Computed values

Calculations on PdCrO4 (Cmmm) (spins 120° spiral) with DFT (PBEsol) yield a magnetic moment of 0.00 Bohr magnetons per atom.
With DFT (PBEsol), we obtain for Mn3Ir (I4/mmm) (+1.2% biaxial strain in the (001) plane) a magnetic moment of 0.37 Bohr magnetons per atom.